Task: estimate the LDA result for Ag2FeSc6 (space group Amm2, no. 38) ((010) biaxial strain, ε = +0.8%).
Answer: density of states within about 0.2 eV of the Fermi energy 1.605 states/eV per atom

Task: estimate the rSCAN result for PtRu (space group R-3m).
Answer: density of states within about 0.2 eV of the Fermi energy 1.372 states/eV per atom and average Fermi velocity 4.476 10⁵ m/s

Task: estimate the LAK result for BaCrO6SnSr (space group F-43m, no. 216).
Answer: density of states within about 0.2 eV of the Fermi energy 0.494 states/eV per atom, DOS spin polarization near EF 100 % and largest single-site spin moment (m_max) 2.186 Bohr magnetons

Task: estimate the HSE06 result for NbPtS3Se (space group P3m1).
Answer: density of states within about 0.2 eV of the Fermi energy 0.321 states/eV per atom

Task: estimate the HSE06 result for Rh5InAl4 (space group P4/mmm).
Answer: density of states within about 0.2 eV of the Fermi energy 0.217 states/eV per atom

Task: estimate the optB88-vdW result for NbSSe (space group R3m).
Answer: density of states within about 0.2 eV of the Fermi energy 0.997 states/eV per atom

Q: What does LDA give for HfFePb2O6 (space group Fm-3m)?
A: The density of states within about 0.2 eV of the Fermi energy is 0.407 states/eV per atom, the DOS spin polarization near EF is -96.88 % and the largest single-site spin moment (m_max) is 1.629 Bohr magnetons.

Task: estimate the GW (G0W0 from PBEsol) result for CoIn3Mg (space group Pm-3m, no. 221).
Answer: density of states within about 0.2 eV of the Fermi energy 0.588 states/eV per atom

Task: estimate the PBEsol result for MoNiRuW (space group Pmm2, no. 25) (under uniaxial strain of -1.6% in the [010] direction).
Answer: density of states within about 0.2 eV of the Fermi energy 0.934 states/eV per atom, average Fermi velocity 3.411 10⁵ m/s, strain-induced change in total energy 4.180 meV atom⁻¹ and uniaxial stress (+ tensile, − compressive) -6.100 GPa

Q: What does PBEsol give for AuCuSn6 (space group R-3, no. 148)?
A: The density of states within about 0.2 eV of the Fermi energy is 0.452 states/eV per atom.

Q: What does PBEsol give for LiV7 (space group I4/mmm, no. 139)?
A: The density of states within about 0.2 eV of the Fermi energy is 1.412 states/eV per atom.

Task: estimate the PBEsol+SOC result for Fe2MnPd (space group Fm-3m).
Answer: density of states within about 0.2 eV of the Fermi energy 1.053 states/eV per atom, largest single-site spin moment (m_max) 3.038 Bohr magnetons and largest absolute orbital contribution to an atom's magnetic moment 0.068 Bohr magnetons

Q: What does r2SCAN-L give for Al8Au (space group I4/mmm, no. 139) ((100) biaxial strain, ε = -0.75%)?
A: The density of states within about 0.2 eV of the Fermi energy is 0.326 states/eV per atom.

Task: estimate the PBEsol result for beta-molybdenum monoboride (under uniaxial strain of -0.8% in the [010] direction) (remark: doubtful: the k-mesh, or the interpolation on it, may be too coarse).
Answer: density of states within about 0.2 eV of the Fermi energy 0.449 states/eV per atom and average Fermi velocity 5.728 10⁵ m/s

Task: estimate the LDA result for F6IrLi (space group R-3m, no. 166).
Answer: density of states within about 0.2 eV of the Fermi energy 0.764 states/eV per atom, DOS spin polarization near EF -99.59 % and largest single-site spin moment (m_max) 0.844 Bohr magnetons

Q: What does SCAN+rVV10 give for YSc2Se3 (space group P-3m1)?
A: The density of states within about 0.2 eV of the Fermi energy is 0.559 states/eV per atom.

Q: What does HSE06 give for CuLuP2 (space group P4/nmm, no. 129)?
A: The density of states within about 0.2 eV of the Fermi energy is 0.174 states/eV per atom.

Q: What does optPBE-vdW give for VTe2 (vanadium ditelluride) (space group P-6m2, no. 187) (NM calculation)?
A: The density of states within about 0.2 eV of the Fermi energy is 1.263 states/eV per atom and the energy difference E − EFM (reference initialized as FM) is 95.20 meV per V atom.

Q: What does optB88-vdW give for AuGe4 (space group Ccce, no. 68) (remark: doubtful: the k-mesh, or the interpolation on it, may be too coarse)?
A: The density of states within about 0.2 eV of the Fermi energy is 0.437 states/eV per atom.

Q: What does OFR2 give for SrPdPb3 (space group I4mm) (remark: doubtful)?
A: The density of states within about 0.2 eV of the Fermi energy is 0.361 states/eV per atom.

Task: estimate the AM05 result for Pd3Pt2Si4 (space group P3m1, no. 156).
Answer: density of states within about 0.2 eV of the Fermi energy 0.411 states/eV per atom

Task: estimate the LDA result for GeNbY (space group I4/mmm, no. 139).
Answer: density of states within about 0.2 eV of the Fermi energy 1.135 states/eV per atom

Task: estimate the MS0 result for Fe5Ga (space group C2/m, no. 12) (NM calculation).
Answer: density of states within about 0.2 eV of the Fermi energy 1.243 states/eV per atom

Task: estimate the TM result for CoFePb (space group P6_3/mmc, no. 194).
Answer: density of states within about 0.2 eV of the Fermi energy 0.936 states/eV per atom, DOS spin polarization near EF -61.82 % and largest single-site spin moment (m_max) 2.830 Bohr magnetons

Task: estimate the PBEsol result for CGaNbTa (space group Pm, no. 6).
Answer: density of states within about 0.2 eV of the Fermi energy 0.342 states/eV per atom

Q: What does PBEsol give for Co2Nb3NiSi3 (space group P3m1, no. 156) (under uniaxial strain of +1% in the [0001] direction)?
A: The density of states within about 0.2 eV of the Fermi energy is 0.448 states/eV per atom, the strain-induced change in total energy is 0.578 meV atom⁻¹ and the uniaxial stress (+ tensile, − compressive) is 1.705 GPa.

Q: What does r2SCAN give for IrMnZr (space group Imma, no. 74) ((001) biaxial strain, ε = +1.5%)?
A: The density of states within about 0.2 eV of the Fermi energy is 0.840 states/eV per atom and the largest single-site spin moment (m_max) is 3.100 Bohr magnetons.

Task: estimate the r2SCAN result for Ni2CuSn (space group Pmmn).
Answer: density of states within about 0.2 eV of the Fermi energy 0.493 states/eV per atom and E − E(Fm-3m) -6.28 meV atom⁻¹

Task: estimate the PBEsol result for O6VY3 (space group R3, no. 146).
Answer: density of states within about 0.2 eV of the Fermi energy 0.667 states/eV per atom, DOS spin polarization near EF 100 % and largest single-site spin moment (m_max) 1.567 Bohr magnetons

Q: What does HISS give for NbZrSTe3 (space group P3m1) (on the lattice of NbPtSTe3)?
A: The density of states within about 0.2 eV of the Fermi energy is 0.531 states/eV per atom.

Task: estimate the HSE06 result for C3Cr2Y2 (space group C2/m, no. 12) (ε_biax = +2% in the (001) plane, all other strains zero).
Answer: density of states within about 0.2 eV of the Fermi energy 0.376 states/eV per atom, strain-induced change in total energy 12.49 meV atom⁻¹ and mean in-plane stress σ∥ (positive = tensile) 7.269 GPa

Task: estimate the BEEF-vdW result for Hf6Sb2V (space group P-62m, no. 189) (under 6 GPa pressure).
Answer: density of states within about 0.2 eV of the Fermi energy 0.750 states/eV per atom